{"formula": "Ge7C", "sg": "Amm2", "xc": "GFN1-xTB (tight binding)", "lowest zone-centre optic mode frequency (negative when imaginary) [1/cm]": -109.5}
{"formula": "Hf1 Sn1 Te8 Zr2", "sg": "Cm, no. 8", "xc": "r²SCAN+D3(BJ)", "volumetric mass density [g/cm³]": 6.630, "mean distance to the closest neighbouring atom [Å]": 2.895, "cell length a [Å]": 15.11, "b-axis length [Å]": 3.976, "c-axis lattice parameter [Å]": 14.18, "angle β between the conventional lattice vectors a and c [°]": 118.1}
{"formula": "Na1 S2 Yb1", "sg": "R-3m, no. 166", "case": "uniaxial ε_[0001] = +2%, ε_⊥ = 0", "xc": "r²SCAN", "remark": "4f levels left out", "E(ε) − E(0) [meV per atom]": 1.993, "uniaxial tensile stress (negative in compression) [GPa]": 1.491}
{"formula": "ordered MoS1.5Se0.5", "case": "2D sheet, biaxial strain ε_∥ = +0.5%", "xc": "GGA-PBEsol", "theoretical E_g [eV]": 1.68}
{"formula": "ordered In0.5Al0.5Te", "sg": "R-3m, no. 166", "xc": "PET-MAD-S 1.6 (machine-learned potential)", "compression modulus [GPa]": 40}
{"formula": "Al1 In1 N1 Sb1", "sg": "Pm, no. 6", "xc": "PBE+D3(BJ)", "electronic DOS in a window of about ±0.2 eV centered on the Fermi energy [states/eV per atom]": 0.288}
{"formula": "Zn4SbB3O10", "sg": "Cm", "xc": "HSE06@PBE", "theoretical E_g [eV]": 3.37}
{"formula": "aluminum nitride", "sg": "P-6m2, no. 187", "xc": "LDA", "c33 [GPa]": 50.22, "c44 [GPa]": 44.63, "Poisson's ratio (Voigt–Reuss–Hill average)": 0.321, "observed": "AlN (P63mc): Poisson's ratio = 0.26"}
{"formula": "KPb2SbF2", "sg": "P-6m2", "case": "at 2 GPa", "xc": "AM05", "electronic DOS in a window of about ±0.2 eV centered on the Fermi energy [states/eV per atom]": 0.124}
{"formula": "Cl6 Pb1 Si1", "sg": "C2, no. 5", "xc": "HSE06@PBE", "theoretical E_g [eV]": 4.57}
{"formula": "Bi1 O3 Ru1", "sg": "R3c, no. 161", "case": "5 GPa", "xc": "GGA-PBEsol", "c33 [GPa]": 274.3, "c44 [GPa]": 94.61, "Poisson's ratio (Voigt–Reuss–Hill average)": 0.358, "longitudinal sound velocity v_l (polycrystalline) [km s⁻¹]": 5.465, "polycrystalline transverse sound velocity [km s⁻¹]": 2.568, "Debye temperature from elastic wave velocities [K]": 381.4}
{"formula": "Al1 Ga1 In2 Sb4", "sg": "Pmm2, no. 25", "xc": "GGA-PBE", "remark": "doubtful", "Debye temperature from elastic wave velocities [K]": 203.2}
{"formula": "ordered Sc0.5In0.5N", "sg": "R-3m, no. 166", "case": "(0001) in-plane biaxial strain of -0.8%", "xc": "GGA-PBEsol", "remark": "without LO-TO splitting", "highest Γ-point phonon frequency [1/cm]": 591}
{"formula": "Au1 K1 Na4 Sb2", "sg": "R-3m, no. 166", "xc": "SevenNet-0+D3(BJ) (machine-learned potential)", "compression modulus [GPa]": 23}
{"formula": "Cd2 Pb1 S4 Sn1", "sg": "Cmmm, no. 65", "xc": "r²SCAN", "electronic DOS in a window of about ±0.2 eV centered on the Fermi energy [states/eV per atom]": 0.136}
{"formula": "Al1 Mo1", "sg": "Cmmm, no. 65", "case": "+1.5% strain applied along the [100] axis", "xc": "rSCAN", "remark": "doubtful", "⟨v_F⟩ [10⁵ m/s]": 6.412}